Simulation summary

Q: What does DFT-PBE give for a neutral H vacancy (VH) in fluorite-type lutetium dihydride (simulation box of 24 atoms)?
A: The density of states within about 0.4 eV of the Fermi level is 0.237 states/eV per atom.

Q: What does MS2 give for orthorhombic ordered W0.125Mo0.875N (space group Pmm2)?
A: The density of states within about 0.4 eV of the Fermi level is 0.376 states/eV per atom.

Q: What does r2SCAN+rVV10 give for Cl substituting for Te (site 1 of 2) in Sn2SSeTe2 (space group P3m1) (1 in 8)?
A: The density of states within about 0.4 eV of the Fermi level is 0.285 states/eV per atom.

Q: What does DFT (r2SCAN) give for Li2Mg (space group Cmcm)?
A: The density of states within about 0.4 eV of the Fermi level is 0.454 states/eV per atom.

Q: What does DFT-PBE give for Ti3Ni3O8 (space group R-3m)?
A: The density of states within about 0.4 eV of the Fermi level is 0.440 states/eV per atom, the spin polarisation near the Fermi level is -91.54 % and the largest spin moment on one atom is 1.409 μB.

Q: What does DFT-PBE give for a neutral Ba vacancy (VBa) in monoclinic BaPd2As2 (space group P2/m) (simulation box of 30 atoms)?
A: The density of states within about 0.4 eV of the Fermi level is 0.515 states/eV per atom.

Q: What does DFT (r2SCAN) give for a neutral Cr-on-Ni antisite (CrNi) in cubic nickel(II) chromite (simulation box of 28 atoms) (remark: doubtful: the cells may differ in a second way, such as a distortion that only some of them made, so their differences needn't come from the stated change)?
A: The density of states within about 0.4 eV of the Fermi level is 0.312 states/eV per atom.

Q: What does DFT-PBE give for a neutral Ta vacancy (VTa) (site 2 of 4) in hexagonal Ta5NbN6 (space group P-6) (simulation box of 36 atoms)?
A: The density of states within about 0.4 eV of the Fermi level is 0.197 states/eV per atom.